Q: What does optB88-vdW//rev-vdW-DF2 give for the reaction Mo((CH3)3CN)2(N(CH3)2)2(g) + 2 NH3(g) → Mo(s) + 3 HN(CH3)2(g) + 3 CH3NCH2(g) (remark: this method missed its lab check, putting depositions too far uphill)?
A: The ZPE-uncorrected reaction energy (electronic energies only) is 4.66 eV, the ΔrG at 200 °C, pi = 1 bar for every gas is 2.03 eV, the ΔrG at 300 °C, pi = 1 bar for every gas is 1.53 eV and the ΔrG at 400 °C, pi = 1 bar for every gas is 1.04 eV.

Q: What does r2SCAN+rVV10//rev-vdW-DF2 give for the reaction Ru(PF3)5(g) + 15/2 CH3OH(g) → Ru(s) + 15/2 CO(g) + 5 PH3(g) + 15 HF(g) (remark: this method missed its lab check, putting depositions too far uphill)?
A: The ZPE-uncorrected reaction energy (electronic energies only) is 23.94 eV, the ΔrG at 200 °C, pi = 1 bar for every gas is 8.32 eV, the ΔrG at 300 °C, pi = 1 bar for every gas is 5.56 eV and the ΔrG at 400 °C, pi = 1 bar for every gas is 2.80 eV.